DFT (PBE) predicts that the (110) face of L10 NiPt (7.7 Å film) has a magnetic moment of 0.51 μB/atom. DFT (r2SCAN) predicts that monoclinic CrPd3Co2O6 (C2/m, monoclinic) has a magnetic moment of 0.25 μB/atom. revPBE predicts that a (111) film of Au (about 7 Å thick, with Fe for the outermost Au) has a magnetic moment of 2.06 μB/atom. DFT (PBEsol) gives the (111) face of fcc Co (14.0 Å film) a magnetic moment of 1.65 μB/atom. DFT (PBE) predicts that the (10-10) face of trigonal CoCu (P-3m1, trigonal) (4.3 Å film) has a magnetic moment of 0.87 μB/atom. DFT (LDA) predicts that trigonal CoZnOS (P3m1, trigonal) has a magnetic moment of 0.73 μB/atom. DFT (PBE) gives manganosite (MnO) (remark: not the ground state) a magnetic moment of 2.39 μB/atom. DFT (r2SCAN) predicts that orthorhombic RhCo (Pmmn, orthorhombic) has a magnetic moment of 1.25 μB/atom. DFT (LDA) predicts that monoclinic V2PAsS6 (Cm, monoclinic) has a magnetic moment of 0.40 μB/atom. DFT (PBE) gives the (110) face of bcc Fe (Im-3m, cubic) (9.8 Å film) a magnetic moment of 2.38 μB/atom. DFT (PBE) gives the (110) face of tetragonal CoAuZn2 (P4/mmm, tetragonal) (4.4 Å film) a magnetic moment of 0.36 μB/atom. PBE+D3(BJ) predicts that monoclinic VSnS4 (P2/m, monoclinic) has a magnetic moment of 0.12 μB/atom. DFT (LDA) gives cubic Cs2AgTiF6 (Fm-3m, cubic) a magnetic moment of 0.09 μB/atom. DFT (LDA) predicts that the (110) surface of Mn2ZnAl (P4/mmm) (3.8 Å film) has a magnetic moment of 1.63 μB/atom. DFT (PBEsol) predicts that the (110) face of orthorhombic Fe2PtNi (Pmmm, orthorhombic) (8.5 Å film) has a magnetic moment of 1.68 μB/atom. r²SCAN+rVV10 gives CoCuRh4O8 (F-43m) a magnetic moment of 0.29 μB/atom. DFT (PBE) gives rhombohedral CdCo2Sb2P6O24 (R-3, rhombohedral) a magnetic moment of 0.23 μB/atom. When Ni0.75Pt0.25 (alloy) is measured, the saturation moment per atom is 0.44 μB. optB88-vdW predicts that monoclinic PtNi3 (C2/m, monoclinic) has a magnetic moment of 0.57 μB/atom. DFT (PBE) predicts that the (110) face of tetragonal Fe2CoPd (P4/mmm, tetragonal) (7.6 Å film) has a magnetic moment of 1.98 μB/atom. PW91 gives the (100) face of tetragonal Sr2HfRuO6 (I4/m, tetragonal) (11.2 Å film) a magnetic moment of 0.20 μB/atom. DFT (PBEsol) gives the (010) face of orthorhombic FeCoB2 (Pmc2_1, orthorhombic) (7.8 Å film) a magnetic moment of 0.39 μB/atom. DFT (r2SCAN) predicts that the (11-20) surface of CoNi (P-6m2) (6.1 Å film) has a magnetic moment of 1.35 μB/atom. DFT (PBE) predicts that a slab model of the (0001) surface of Zr (about 8 Å thick, with Fe for the outermost Zr) has a magnetic moment of 1.04 μB/atom. DFT (PBEsol) predicts that the (11-20) face of rhombohedral CoPt (R-3m, rhombohedral) (6.6 Å film) has a magnetic moment of 1.14 μB/atom.